Task: estimate the HSE06 hybrid DFT result for an N dangling bond (backed by three Ga) with added H near the interface of SiO2 on the polar faces of GaN (1.0 Å into the GaN from interface 2, the N face, (000-1), of GaN against SiO2) (remark: one site in one model; a lower structure may be missing; not checked against measurements).
Answer: binding energy (positive if bound) relative to interstitial H 4.8 Å into the GaN (Fermi level at the VBM of GaN) 1.96 eV, binding energy (positive if bound) relative to interstitial H 4.8 Å into the GaN (Fermi level at mid-gap of GaN) 3.56 eV and binding energy (positive if bound) relative to interstitial H 4.8 Å into the GaN (Fermi level at the CBM of GaN) 2.88 eV